{"compound": "InGaZnO₄", "system": "O primary knock-on atom (PKA), layered, Ga/Zn-ordered structure, axes b < a < c, bonded to 3 In and 1 Zn, 182-atom cell at 0 K, kicked about 3° off [010], 43° from pointing at a bonded neighbour, on a line that passes 0.2 Å from the O atom 3.3 Å ahead", "method": "r²SCAN molecular dynamics", "remark": "this method missed its lab check in oxides; may be off, as a trajectory didn't conserve energy well; may depend on the k-points and the cell's size; from the kinematics of one head-on collision with a free atom", "threshold H ion energy for any lasting displacement damage [eV]": 61.4, "threshold He ion energy for any lasting displacement damage [eV]": 21.4, "threshold B ion energy for any lasting displacement damage [eV]": 14.2, "threshold F ion energy for any lasting displacement damage [eV]": 13.8, "threshold Ar ion energy for any lasting displacement damage [eV]": 16.8, "threshold As ion energy for any lasting displacement damage [eV]": 23.6}
{"compound": "InP", "space_group": "F4̄3m, No. 216", "system": "In primary knock-on atom (PKA), PKA bonded to 4 P, 144-atom supercell, 0 K, recoil along [0.27 -0.77 1], 48° from the direction to a bonded neighbor, impact parameter 1.0 Å relative to the In atom 4.0 Å ahead", "method": "r²SCAN molecular dynamics", "remark": "not checked against measurements; from the kinematics of one head-on collision with a free atom", "threshold H ion energy for any lasting displacement damage [eV]": 435, "threshold He ion energy for any lasting displacement damage [eV]": 115, "threshold B ion energy for any lasting displacement damage [eV]": 47.7, "threshold F ion energy for any lasting displacement damage [eV]": 30.8, "threshold Ar ion energy for any lasting displacement damage [eV]": 19.6, "threshold As ion energy for any lasting displacement damage [eV]": 15.7}